Computed values

When Rh₃B (No. 63) is calculated with DFT-r2SCAN, the orbital-resolved DOS at EF for Rh 4d (eV⁻¹ per Rh atom) is 1.20 and the orbital-resolved DOS at EF for B 2p (eV⁻¹ per B atom) is 0.077.
When Sc₂VInC (No. 123) is calculated with DFT-r2SCAN, the density of states at the Fermi energy is 0.28 per eV per atom.
When RbCu2SnF8 (P-1) is calculated with DFT-HSE06, the calculated band gap is 0.44 eV.
When InGa₇As₈ (No. 216) is calculated with DFT-r2SCAN, the elastic stiffness C11 is 111 GPa, the elastic stiffness C12 is 49.2 GPa and the elastic stiffness C44 is 55.8 GPa.
When Cs₂RbAg₂Br₇ (No. 139) is calculated with r²SCAN+rVV10, the real part of the dielectric function at 633 nm is 0.19 and the imaginary permittivity ε″ at 633 nm is 1.1.
When KCaBr₃ (No. 63) is calculated with DFT-HSE06, the calculated lowest direct bandgap is 5.79 eV, the calculated Eg (with SOC) is 5.66 eV and the calculated lowest direct bandgap including spin-orbit interaction is 5.66 eV.
We ran DFT-r2SCAN on TmMoO4Br (P-1) and found that its elastic stiffness C45 is 1.3 GPa, its elastic stiffness C46 is 1.6 GPa and its elastic stiffness C56 is 5.2 GPa.
We ran DFT-r2SCAN on Zr4Ga5Al (P4/m) and found that its density of states at the Fermi energy is 0.49 per eV per atom.